Calculated properties

[DFT (LDA)] L12 Pt3Ag in Pm-3m, +0.8% biaxial strain parallel to (001): mean Fermi velocity = 4.399 10⁵ m/s, energy relative to the unstrained cell = 1.046 meV/atom, mean in-plane stress, positive in tension = 1.339 GPa
[DFT-r2SCAN] rhombohedral In4BAs4Sb in R3m: formation energy = -0.16 eV per atom
[DFT-HSE06] rhombohedral Mg4Cu2In in R-3m: calculated band gap = 0.00 eV
[BLYP+SOC] trigonal SrMgAg2Si2 in P-3m1: density of states within about 0.2 eV of the Fermi level = 0.424 states/eV per atom
[DFT-PBEsol] tetragonal CuAgZnTiS4 in I-4 (remark: doubtful): mean electronic relative permittivity = 10.23, long-wavelength refractive index (mean over directions) = 3.199
[DFT-r2SCAN] tetragonal Ni2AuCu3 in P4/mmm (remark: without LO-TO splitting): highest zone-center phonon frequency = 261 cm⁻¹
[DFT-r2SCAN] tetragonal SrTiPt in P4/nmm, in the SrHfPt lattice: mean distance to the nearest neighbour = 2.898 Å, mean distance from the Ti site to its 4 nearest neighbours = 2.614 Å
[DFT-PBEsol] tetragonal YCr2SiP in I4mm (remark: not the ground state): elastic constant C13 = 109.6 GPa, elastic constant C33 = 261.4 GPa, elastic constant C44 = 95.02 GPa, largest spin moment on one atom = 0.864 μB, Poisson's ratio (Hill average) = 0.297, longitudinal speed of sound in a polycrystal = 6.641 km/s